{"formula": "gas-phase reaction Al(CH2CHCH2)Cl2 → Al(CH2CHCH)Cl + HCl", "xc": "CCSD(T)//PBE0-D3(BJ)", "remark": "the same calculation in ωB97M-V missed its lab check on main-group barriers; the saddle lies below the separated products", "enthalpy of activation at 298 K for a single step [kJ/mol]": 225.2}
{"formula": "a-InGaZnO₄ (low density, 4.75 g/cc)", "case": "O atom (neighbours In at 2.06 Å (which has 4 O), In at 2.16 Å (5 O), Zn at 2.16 Å (4 O), In at 2.34 Å (6 O); 2.42 Å from the defect) at an O vacancy (charge +2; the missing O was bonded to 2 In and 2 Zn; nearest metals Zn at 1.9 Å, Zn at 2.3 Å, In at 2.3 Å, In at 3.0 Å and Zn at 3.3 Å)", "xc": "r2SCAN meta-GGA", "remark": "not checked against measurements; a learned potential made the glass; the structure isn't a minimum in HSE06; includes a lasting rearrangement of the glass; without the cell's charged background, about 0.2 eV higher per unit of positive charge; with the core hole its sign may differ", "ΔEB(O 1s, initial state) with respect to the pristine-film O average [eV]": 0.41, "initial-state O 1s core-level binding energy shift relative to the same atom in the defect-free structure [eV]": 0.81}
{"formula": "decomposition of adsorbed CH₃C(C)C(C)(CH₃)O to adsorbed CH₃C(C)C(CH₃)O and adsorbed atomic carbon on the Ru(0001) surface", "xc": "r2SCAN+rVV10//rev-vdW-DF2", "remark": "the same calculation in rev-vdW-DF2 missed its lab check", "Ea from the adsorbed reactant [eV]": 0.74}
{"formula": "gas-phase dissociative ionization e⁻ + Mo(C4H6)(CO) → Mo(CO) + 1,3-C4H6⁺ + 2 e⁻", "case": "ligand: butadiene", "xc": "ωB97M-V//ωB97X-D3(BJ)", "remark": "not checked against measurements; unsure, as CCSD(T) disagrees", "thermodynamic energy threshold E_thr at 0 K [eV]": 11.59}